formula & space group & functional & rms displacement of Sm along c at 298 K [Å] & root mean square atomic displacement (Sm, ⊥ c, 298 K) [Å] & rms displacement of Si along c at 298 K [Å] & root mean square atomic displacement (Si, ⊥ c, 298 K) [Å] & rms displacement of O along c at 298 K [Å] & root mean square atomic displacement (O, ⊥ c, 298 K) [Å] \\
\hline
tetragonal Sm4Si2O7S3 & I41/amd, #141 & r2SCAN & 0.071 & 0.081 & 0.071 & 0.063 & 0.082 & 0.093 \\